Y3Rh8Pt (space group R-3m) by r²SCAN -> G-modulus 65.6 GPa, Young's modulus 176 GPa, transverse contraction ratio 0.34, density 10.3 g cm⁻³, bulk modulus 182 GPa, universal anisotropy 0.74
VRhIrPt (space group Pmmm) by r²SCAN -> G-modulus 176 GPa, Young's modulus 439 GPa, transverse contraction ratio 0.25, density 16.1 g cm⁻³, bulk modulus 289 GPa, universal anisotropy 0.34
tetragonal Ca5Ag3 (space group I4/mcm, #140) by r²SCAN -> G-modulus 13.2 GPa, Young's modulus 34.9 GPa, transverse contraction ratio 0.32, density 3.68 g cm⁻³, bulk modulus 31.8 GPa, universal anisotropy 0.34
Ta6Ni16Ge7 (space group Fm-3m) by r²SCAN -> G-modulus 103 GPa, Young's modulus 269 GPa, transverse contraction ratio 0.30, density 11.6 g cm⁻³, bulk modulus 228 GPa, universal anisotropy 0.00